DFT results

With DFT (LDA), we obtain for Zn2Cd2S3Te in R3m (remark: without LO-TO splitting) a highest zone-center phonon of 338 cm⁻¹.

Calculations on ZnAg3CuHf in R3m with PET-OMat-S (machine-learned potential) (remark: without LO-TO splitting) yield a highest zone-center phonon of 295 cm⁻¹.

Calculations on Pd2MgSr in R-3m with DFT-PBEsol (remark: without LO-TO splitting) yield a highest zone-center phonon of 291 cm⁻¹.

With DFT-PBEsol, we obtain for Al4NiLaGe2 in R-3m (+2% biaxial strain in the (0001) plane, other dimensions held) (remark: without LO-TO splitting) a highest zone-center phonon of 320 cm⁻¹.

Calculations on GaIn5N6 in C222 with DFT-PBEsol (remark: without LO-TO splitting) yield a highest zone-center phonon of 602 cm⁻¹.

Calculations on Ni5V in Cmmm with DFT-HSE06 (remark: without LO-TO splitting) yield a highest zone-center phonon of 293 cm⁻¹.

With DFT-r2SCAN, we obtain for Y2In3Ga3N8 in P3m1 (remark: without LO-TO splitting) a highest zone-center phonon of 720 cm⁻¹.

With DFT-r2SCAN, we obtain for Fr3ScF6 in I4/m (on the lattice of Fr3LuF6) (remark: without LO-TO splitting) a highest zone-center phonon of 473 cm⁻¹.